DFT results

With TASK, we obtain for near-interfacial V_O defect with one F atom added, a-HfO₂ on a-SiO₂ (0.3 Å into the a-HfO₂ from interface 1) (remark: one site in one model; a metastable level in HSE06; its depth differs with its charge; the same calculation in HSE06 missed its lab check) a +1/0 trap level above the valence band edge of amorphous HfO₂ of 4.58 eV.